Calculated properties

We ran r2SCAN + SOC on holes in TeOF2 (P21) and found that its highest power factor over relaxation time (300 K) is 7.8 ×10¹⁰ W/(m K² s), its highest power factor over relaxation time (600 K) is 15 ×10¹⁰ W/(m K² s) and its highest power factor over relaxation time (900 K) is 17 ×10¹⁰ W/(m K² s). When electrons in TaON (C2/m) is calculated with r2SCAN + SOC, the highest power factor over relaxation time (300 K) is 13 ×10¹⁰ W/(m K² s), the highest power factor over relaxation time (600 K) is 30 ×10¹⁰ W/(m K² s) and the highest power factor over relaxation time (900 K) is 46 ×10¹⁰ W/(m K² s).